Simulation summary

Within DFT (PBE), rhombohedral FeRuBi$_{2}$O$_{6}$ in R3 (under biaxial strain of -0.8% in the (0001) plane) is found to have a total magnetic moment per atom of 0.39 μ_B/atom.
BaTaAu4Al4 in P4mm was studied in r2SCAN meta-GGA, where its electronic density of states near the Fermi level (within about 0.2 eV) equals 0.486 states/eV per atom.
tetragonal Ni$_{2}$La$_{3}$B$_{2}$N$_{3}$ in I4/mmm (under biaxial strain of -2.4% in the (001) plane) was studied in MACE-MPA-0 (machine-learned potential), where its E$_{strain}$ equals 11.45 meV/atom and its average in-plane normal stress (+ tensile, − compressive) equals -5.581 GPa.
Within DFT (PBEsol), a sheet of InSe (+2% uniaxial strain along a shortest lattice vector) is found to have an E$_{vac}$ − E$_{VBM}$ of 5.39 eV.